DFT results

| formula | symmetry | case | method | remark | result |
|---|---|---|---|---|---|
| tetragonal BaLi<sub>4</sub>Se<sub>2</sub>I<sub>2</sub> | P4/mmm | - | PBE+D3 | without LO-TO splitting | highest optical phonon frequency at Γ 374 cm^-1 |
| rock-salt zirconium monocarbide | Fm-3m | - | PW91 | - | DOS within ~0.2 eV of E<sub>F</sub> 0.152 states/eV per atom; mean carrier speed at the Fermi energy 5.577 10⁵ m/s |
| rhombohedral Co<sub>4</sub>Mn<sub>2</sub>GeSb | R-3m | - | PET-OMat-S (machine-learned potential) | - | incompressibility 172 GPa |
| trigonal TiHf<sub>2</sub>Se<sub>6</sub> | P-3m1 | - | PBE+D3(BJ) | - | lattice parameter a 3.645 angstrom; unit-cell edge length c 17.95 angstrom; theoretical density 7.065 g/cc; ⟨d<sub>NN</sub>⟩ 2.628 angstrom; shortest Se–X distance (X in the first shell) 2.577 angstrom; longest Se–X distance (X = first-shell neighbor) 2.653 angstrom |
| rhombohedral ZnCoSi<sub>2</sub>As<sub>2</sub> | R3m | - | AM05 | doubtful: it includes the strain energy of another functional's geometry | enthalpy of formation 0.03 eV per atom |
| monoclinic RuTa<sub>2</sub>CN<sub>2</sub> | Cm | - | MACE-MPA-0 (machine-learned potential) | - | incompressibility 196 GPa |
| cubic Ta<sub>2</sub>PbSrO<sub>6</sub> | Fm-3m | - | PBEsol | - | DOS within ~0.4 eV of E<sub>F</sub> 0.323 states/eV per atom |
| tetragonal ZrBa<sub>2</sub>S<sub>4</sub> | I4/mmm | ε<sub>biax</sub> = -0.5% in the (001) plane | PBEsol | - | strain energy per atom 0.635 meV per atom; avg. in-plane stress (+ = tension) -0.703 GPa |